r2SCAN gives PtCu<sub>2</sub> (space group P-62m, No. 189) a crystallographic density D<sub>x</sub> of 13.43 g/cc, an average distance from each atom to its closest neighbor of 2.555 Å, a cell parameter a of 7.194 Å, a c of 2.666 Å and a mean distance d<sub>avg</sub> of the 11 nearest atoms from the Pt site of 2.610 Å.
PBEsol predicts that TaZnAg (space group P4/nmm) has a crystallographic density D<sub>x</sub> of 12.26 g/cc, an average distance from each atom to its closest neighbor of 2.757 Å, a cell parameter a of 2.807 Å, a c of 12.18 Å and a mean distance d<sub>avg</sub> of the 12 nearest atoms from the Zn site of 2.787 Å.
r2SCAN predicts that Mg<sub>2</sub>Cd<sub>2</sub>BeSe<sub>5</sub> (space group Imm2, No. 44) has a crystallographic density D<sub>x</sub> of 4.466 g/cc, an average distance from each atom to its closest neighbor of 2.458 Å, a cell parameter a of 4.110 Å, a cell parameter along the b axis of 20.93 Å, a c of 5.856 Å and a mean distance d<sub>avg</sub> of the 4 nearest atoms from the Be site of 2.316 Å.
r2SCAN gives Sn<sub>2</sub>O<sub>3</sub> (tin sesquioxide) (space group P2<sub>1</sub>/c, No. 14) a crystallographic density D<sub>x</sub> of 6.762 g/cc, an average distance from each atom to its closest neighbor of 2.079 Å, a cell parameter a of 7.401 Å, a cell parameter along the b axis of 5.403 Å, a c of 7.685 Å and a cell angle beta (conventional cell) of 114.2 degrees.
r2SCAN predicts that Ti<sub>3</sub>IrAgIn<sub>3</sub> (space group P-6, No. 174) has a crystallographic density D<sub>x</sub> of 8.852 g/cc, an average distance from each atom to its closest neighbor of 2.704 Å, a cell parameter a of 7.473 Å, a c of 3.057 Å and a mean distance d<sub>avg</sub> of the 11 nearest atoms from the Ag site of 2.916 Å.
r2SCAN predicts that Co<sub>2</sub>NiSn<sub>2</sub> (space group R3m, No. 160) has a crystallographic density D<sub>x</sub> of 9.618 g/cc, an average distance from each atom to its closest neighbor of 2.558 Å, a cell parameter a of 4.134 Å, a c of 14.49 Å and a mean distance d<sub>avg</sub> of the 14 nearest atoms from the Sn site of 2.834 Å.
HSE06 predicts that SrGeP<sub>2</sub> (space group I-42d, No. 122) has a crystallographic density D<sub>x</sub> of 3.800 g/cc, an average distance from each atom to its closest neighbor of 2.502 Å, a cell parameter a of 6.939 Å, a c of 8.066 Å and a mean distance d<sub>avg</sub> of the 4 nearest atoms from the Sr site of 3.063 Å.
r2SCAN gives AgNi<sub>5</sub> (space group Pmmm, No. 47) a crystallographic density D<sub>x</sub> of 9.490 g/cc, an average distance from each atom to its closest neighbor of 2.443 Å, a cell parameter a of 2.563 Å, a cell parameter along the b axis of 3.433 Å, a c of 7.981 Å and an average Ni-site bond length (first coordination sphere) of 2.511 Å.